Calculated properties

Zr₂ZnGa (space group P2₁/m); r2SCAN; avg. Im ε_inter for λ from 800 to 2500 nm 22
ZrVMo₁₄ (space group Cmmm); r2SCAN; R(450 nm) 59 %; R(550 nm) 60 %; R(633 nm) 61 %; R(650 nm) 62 %